{"formula": "Ca4CdSn2", "sg": "No. 166", "case": "P = 6 GPa", "xc": "r2SCAN meta-GGA", "density of electronic states g(E) within roughly 0.2 eV on either side of the Fermi level [states/eV per atom]": 0.229}
{"formula": "TaWCo6", "sg": "No. 25", "case": "(001) in-plane biaxial strain of +2%", "xc": "DFT (PBEsol)", "density of electronic states g(E) within roughly 0.2 eV on either side of the Fermi level [states/eV per atom]": 0.931, "DOS spin polarization near E_F [%]": -4.85, "largest atomic spin magnetic moment [μB]": 0.711, "energy relative to the unstrained structure [meV/atom]": 13.16, "average in-plane stress (tensile positive) [GPa]": 9.070}
{"formula": "RhCo6", "sg": "No. 12", "case": "(001) biaxial strain, ε_∥ = +1.5%, ε_⊥ = 0", "xc": "DFT (PBEsol)", "density of electronic states g(E) within roughly 0.2 eV on either side of the Fermi level [states/eV per atom]": 1.245, "DOS spin polarization near E_F [%]": -57.70, "largest atomic spin magnetic moment [μB]": 1.712, "energy relative to the unstrained structure [meV/atom]": 7.738, "average in-plane stress (tensile positive) [GPa]": 7.658}
{"formula": "β-molybdenum monoboride", "case": "ε_[010] = -0.8%, uniaxial", "xc": "HSE06 hybrid DFT", "remark": "doubtful: the k-mesh, or the interpolation on it, may be too coarse", "density of electronic states g(E) within roughly 0.2 eV on either side of the Fermi level [states/eV per atom]": 0.335, "mean Fermi velocity ⟨v_F⟩ [10⁵ m/s]": 7.386}
{"formula": "Y2Sb", "sg": "No. 129", "xc": "DFT-LDA", "density of electronic states g(E) within roughly 0.2 eV on either side of the Fermi level [states/eV per atom]": 0.789}
{"formula": "Mn8Sn", "sg": "I4/mmm", "xc": "DFT (PBEsol)", "density of electronic states g(E) within roughly 0.2 eV on either side of the Fermi level [states/eV per atom]": 1.144}
{"formula": "ErPdAs", "sg": "No. 216", "xc": "DFT (PBEsol)", "density of electronic states g(E) within roughly 0.2 eV on either side of the Fermi level [states/eV per atom]": 2.728, "mean Fermi velocity ⟨v_F⟩ [10⁵ m/s]": 0.634, "DOS spin polarization near E_F [%]": -91.99, "largest atomic spin magnetic moment [μB]": 2.637}
{"formula": "CoPd5", "sg": "No. 155", "case": "P = 3 GPa", "xc": "MS-PBEl", "density of electronic states g(E) within roughly 0.2 eV on either side of the Fermi level [states/eV per atom]": 1.227, "DOS spin polarization near E_F [%]": -72.19, "largest atomic spin magnetic moment [μB]": 2.328}
{"formula": "nickel", "sg": "No. 166", "xc": "DFT (PBEsol)", "density of electronic states g(E) within roughly 0.2 eV on either side of the Fermi level [states/eV per atom]": 1.772, "mean Fermi velocity ⟨v_F⟩ [10⁵ m/s]": 2.183, "DOS spin polarization near E_F [%]": -80.70, "G_H [GPa]": 97.94, "E_Hill [GPa]": 257.2, "elastic constant C11 [GPa]": 383.2, "measured": "Ni (Fm-3m): shear modulus = 76 GPa (typical value), Young's modulus = 210 GPa (approximate)"}
{"formula": "Ca3Ag2Sn", "sg": "No. 123", "case": "using the Ca3Ag2Ga cell parameters", "xc": "DFT-LDA", "density of electronic states g(E) within roughly 0.2 eV on either side of the Fermi level [states/eV per atom]": 0.472}
{"formula": "VPd3", "sg": "Pm-3m", "case": "-1% biaxial strain in the (001) plane", "xc": "r2SCAN-L", "density of electronic states g(E) within roughly 0.2 eV on either side of the Fermi level [states/eV per atom]": 0.973, "DOS spin polarization near E_F [%]": 75.97, "largest atomic spin magnetic moment [μB]": 1.523, "energy relative to the unstrained structure [meV/atom]": 1.791, "average in-plane stress (tensile positive) [GPa]": -2.314}
{"formula": "Pt7Ge", "sg": "No. 225", "xc": "DFT-LDA", "density of electronic states g(E) within roughly 0.2 eV on either side of the Fermi level [states/eV per atom]": 1.114}
{"formula": "NaAuTe2", "sg": "No. 12", "case": "(001) in-plane biaxial strain of +1%", "xc": "r2SCAN+rVV10", "density of electronic states g(E) within roughly 0.2 eV on either side of the Fermi level [states/eV per atom]": 0.164, "mean Fermi velocity ⟨v_F⟩ [10⁵ m/s]": 8.580}
{"formula": "Ta2Nb7", "sg": "No. 12", "case": "P = 6 GPa", "xc": "DFT (PBEsol)", "density of electronic states g(E) within roughly 0.2 eV on either side of the Fermi level [states/eV per atom]": 1.360}
{"formula": "Fe5Si", "sg": "P-3m1", "case": "+1% biaxial strain in the (0001) plane", "xc": "DFT (PBEsol)", "density of electronic states g(E) within roughly 0.2 eV on either side of the Fermi level [states/eV per atom]": 0.766, "DOS spin polarization near E_F [%]": -21.82, "largest atomic spin magnetic moment [μB]": 2.335, "magnetocrystalline anisotropy K per atom (K > 0 for an easy axis) [meV/atom]": -0.012, "magnetocrystalline anisotropy energy per unit volume (positive values favor an easy axis) [MJ/m³]": -0.178, "element-resolved orbital moment for the most magnetic element [μB]": 0.039}
{"formula": "TaAgCu", "sg": "No. 129", "xc": "optB88-vdW", "density of electronic states g(E) within roughly 0.2 eV on either side of the Fermi level [states/eV per atom]": 0.404}
{"formula": "ordered Zr0.8Ti0.2Mg", "sg": "No. 123", "case": "(001) in-plane biaxial strain of +2%", "xc": "r2SCAN meta-GGA", "density of electronic states g(E) within roughly 0.2 eV on either side of the Fermi level [states/eV per atom]": 0.623, "energy relative to the unstrained structure [meV/atom]": 3.173, "average in-plane stress (tensile positive) [GPa]": 1.250}
{"formula": "Sr2Zn3Al5", "sg": "P-4m2", "xc": "DFT (PBEsol)", "remark": "doubtful", "density of electronic states g(E) within roughly 0.2 eV on either side of the Fermi level [states/eV per atom]": 0.345}
{"formula": "iron telluride", "sg": "No. 194", "xc": "WC", "density of electronic states g(E) within roughly 0.2 eV on either side of the Fermi level [states/eV per atom]": 1.019, "mean Fermi velocity ⟨v_F⟩ [10⁵ m/s]": 3.035, "DOS spin polarization near E_F [%]": -44.44, "largest atomic spin magnetic moment [μB]": 2.298, "measured": "FeTe (P4/nmm): ordered moment = 2 μB (for Fe, approximate value, slight excess Fe, neutron diffraction)"}
{"formula": "InGa2", "sg": "No. 139", "case": "(001) biaxial strain, ε_∥ = +3%, ε_⊥ = 0", "xc": "HSE12s", "density of electronic states g(E) within roughly 0.2 eV on either side of the Fermi level [states/eV per atom]": 0.395, "mean Fermi velocity ⟨v_F⟩ [10⁵ m/s]": 14.03}
{"formula": "Pt3Ir2Co5", "sg": "No. 156", "case": "(0001) in-plane biaxial strain of +0.75%", "xc": "DFT (PBEsol)", "density of electronic states g(E) within roughly 0.2 eV on either side of the Fermi level [states/eV per atom]": 1.202, "DOS spin polarization near E_F [%]": -20.33, "largest atomic spin magnetic moment [μB]": 1.909, "average in-plane stress (tensile positive) [GPa]": 3.974}
{"formula": "W2Ru5Ni", "sg": "Amm2", "case": "+2% biaxial strain in the (001) plane, other dimensions held", "xc": "HSE06 hybrid DFT", "remark": "doubtful: the average over energy may be far from the value at the Fermi level itself, and can even change the other way", "density of electronic states g(E) within roughly 0.2 eV on either side of the Fermi level [states/eV per atom]": 0.438}
{"formula": "Pd6Cu2B", "sg": "Fm-3m", "xc": "DFT-LDA", "density of electronic states g(E) within roughly 0.2 eV on either side of the Fermi level [states/eV per atom]": 0.564}
{"formula": "Hf6PtAl2", "sg": "P-62m", "case": "+0.8% uniaxial strain along [1-100]", "xc": "rev-vdW-DF2", "density of electronic states g(E) within roughly 0.2 eV on either side of the Fermi level [states/eV per atom]": 0.883}
{"formula": "VMnPd6", "sg": "No. 123", "case": "P = 10 GPa", "xc": "AM05", "density of electronic states g(E) within roughly 0.2 eV on either side of the Fermi level [states/eV per atom]": 0.629, "DOS spin polarization near E_F [%]": 37.05, "largest atomic spin magnetic moment [μB]": 3.797}
{"formula": "LiCuAg3Zn4", "sg": "No. 44", "case": "(010) in-plane biaxial strain of +0.5%", "xc": "optB88-vdW", "density of electronic states g(E) within roughly 0.2 eV on either side of the Fermi level [states/eV per atom]": 0.272}
{"formula": "AgCu2Sn4", "sg": "C2/m", "xc": "HSE06 hybrid DFT", "density of electronic states g(E) within roughly 0.2 eV on either side of the Fermi level [states/eV per atom]": 0.326}
{"formula": "HfTi2C2", "sg": "No. 156", "case": "P = 2.5 GPa", "xc": "WC", "density of electronic states g(E) within roughly 0.2 eV on either side of the Fermi level [states/eV per atom]": 0.388}
{"formula": "Hf3Pd2Sn3", "sg": "No. 189", "xc": "r2SCAN+SOC", "density of electronic states g(E) within roughly 0.2 eV on either side of the Fermi level [states/eV per atom]": 0.495}
{"formula": "Cr6IrRh", "sg": "No. 200", "xc": "DFT (PBEsol)", "density of electronic states g(E) within roughly 0.2 eV on either side of the Fermi level [states/eV per atom]": 1.523}
{"formula": "TaCoRu", "sg": "No. 194", "xc": "r2SCAN+rVV10", "density of electronic states g(E) within roughly 0.2 eV on either side of the Fermi level [states/eV per atom]": 0.600}
{"formula": "BaCu2Ga", "sg": "No. 166", "xc": "r2SCAN meta-GGA", "density of electronic states g(E) within roughly 0.2 eV on either side of the Fermi level [states/eV per atom]": 0.476, "mean Fermi velocity ⟨v_F⟩ [10⁵ m/s]": 6.018}